Calculated properties

YAgAl2 in C2/m, neutral Al vacancy, 36-atom cell; r2SCAN meta-GGA; mean outward shift of the defect site's first shell of neighbours: -0.029 Å; largest shift of a host atom: 0.096 Å
Zr2Ta2WC5 in C2/m, (100) surface, 4.6 Å film; r2SCAN meta-GGA; mean distance to the nearest neighbour: 2.059 Å; distance between the film's outermost nuclei: 3.426 Å; shortest distance between two atoms: 2.017 Å
FeCo7Ni2 in P3m1, Zn substituting for Co (site 3 of 7), 3.57% Zn; r2SCAN meta-GGA; density of states within about 0.4 eV of the Fermi level: 0.713 states/eV per atom; spin polarisation near the Fermi level: -64.75 %; net spin moment of the cell: 63.9 μB; largest spin moment on one atom: 2.746 μB
Cd4HgS3Se2 in Imm2, #44, (010) surface plane, 10.5 Å film; HSEsol; electron affinity: 4.48 eV
IrMoTaTi, (110)-cut slab, about 9 Å thick, with Rh for the outermost Ir; HISS+SOC; work function: 4.67 eV
Al4NbNi2Ru3 in Amm2, #38, neutral point defect V_Al (next to 6 Al, 2 Ni and 6 Ru), 40-atom cell; HSE06 hybrid DFT; density of states within about 0.4 eV of the Fermi level: 0.296 states/eV per atom
N2NiY2 in I4/mmm, #139, point defect Mn_Ni, 1 in 5; DFT (PBEsol); substitution energy: 0.65 eV
Hg2S3SeZn2 in Cm, #8; SOGGA11; volume: 25.3 Å³/atom
CoIn4 in Pm-3m, #221; r2SCAN meta-GGA; lattice constant a: 4.953 Å; density: 7.082 g/cm³; mean distance to the nearest neighbour: 2.682 Å; mean distance from In to its 2 nearest neighbours: 2.733 Å
O7PbTi3 in P2_1/m, #11, point defect Sn_Pb, 1 in 4; HSE06 hybrid DFT; lattice constant a: 6.585 Å; lattice constant b: 3.787 Å; lattice constant c: 10.75 Å; mean distance from the doped site to its 5 nearest neighbours: 2.409 Å; change in volume per atom: -0.408 %
Pd5SbTi in P4/mmm, #123, neutral point defect V_Pd (10-fold site), 28-atom cell; DFT (PBEsol); density of states within about 0.4 eV of the Fermi level: 0.598 states/eV per atom
Al3Au2NiSc2Zr, (010)-cut slab, about 12 Å thick ({10-10} on the underlying hexagonal axes), with Hg for the outermost Au; HSE12s; calculated band gap: 0.00 eV
Ca2GeZn3 in Pmc2_1, #26, (110) surface plane, 11.4 Å film; PET-OMAD-S (machine-learned potential); surface energy: 1.07 J/m2
Al7P5As2 in R3m, Te substituting for As (site 1 of 2), 1 in 8; HSE06 hybrid DFT (remark: doubtful: it includes the strain energy of another functional's geometry); substitution energy: 1.48 eV
Ca2PtSi in R3m, #160, point defect Al_Pt, 1 in 7; HSE06 hybrid DFT; density of states within about 0.4 eV of the Fermi level: 0.499 states/eV per atom
BRu3Ta in Pm-3m, #221, neutral point defect Ru_i, 40-atom cell, from the pure elements; r2SCAN+SOC (remark: doubtful: it includes the strain energy of another functional's geometry); formation energy: 3.94 eV
FH5K3Sc in P1, #1; DFT-LDA (remark: doubtful: it includes the strain energy of another functional's geometry); energy of mixing from K3ScF6 and K3ScH6 in the C2/m structure: -6.280 meV/atom
NaAg2SbBr6 in R3, neutral Cu interstitial, 30-atom cell; r2SCAN meta-GGA; net spin moment of the cell: 1 μB; largest spin moment on one atom: 0.426 μB
Cr3Si-type AlMo3, point defect Co_Mo, 8.33% Co; r2SCAN meta-GGA; density of states within about 0.4 eV of the Fermi level: 0.567 states/eV per atom
calcium orthostannate in Pbam, #55; SCAN (remark: doubtful: it includes the strain energy of another functional's geometry); formation energy: -2.78 eV/atom
InMg3Pd in C2/m, #12, (100) surface plane, 10.2 Å film; SCAN+rVV10 (remark: doubtful: it includes the strain energy of another functional's geometry); surface energy: 0.88 J/m2
Zr2Pt3NiSi4 in P-4m2, Pd substituting for Ni, 1 in 4; mBEEF; density of states within about 0.4 eV of the Fermi level: 0.352 states/eV per atom
SrNiGe3 in I4mm; PET-OMat-S (machine-learned potential); elastic constant C44: 40.04 GPa; Poisson's ratio (Hill average): 0.292; longitudinal speed of sound in a polycrystal: 4.385 km/s; transverse speed of sound in a polycrystal: 2.377 km/s; elastic Debye temperature: 293.5 K
CaIrMg4 in Pmma, #51; DFT (PBEsol); density of states within about 0.4 eV of the Fermi level: 0.502 states/eV per atom